DFT results

When CsKAu2Cl8 (space group C2) (+3% shear strain between [010] and [001]) is calculated with DFT-r2SCAN (remark: doubtful), the average electron effective mass is 6.41 m_0. We ran HSE06+D3(BJ) on Bi6S2Te7 (space group C2/m) and found that its calculated electronic band gap is 0.80 eV. We ran WC on SrTaO3 (space group I4/mcm) (remark: doubtful: it includes the strain energy of another functional's geometry) and found that its formation energy from the elements is -3.12 eV/atom. When Sr2MnN2O8 (space group C2/m) is calculated with MACE-MPA-0 (machine-learned potential), the compression modulus is 59 GPa. We ran M05 on MgZn5S6 (space group C222, orthorhombic) and found that its calculated electronic band gap is 4.46 eV. We ran DFT-r2SCAN on Ni7Sn (space group P-6m2, hexagonal) and found that its magnetic moment is 0.47 Bohr magnetons per atom. We ran HSE03 on Fe2Co2Si (space group R-3m, rhombohedral) and found that its calculated electronic band gap is 0.00 eV. When Sc3As2Se (space group P6_3/mmc, hexagonal) is calculated with LAK, the N(E) within ~0.4 eV of E_F is 0.307 states/eV per atom.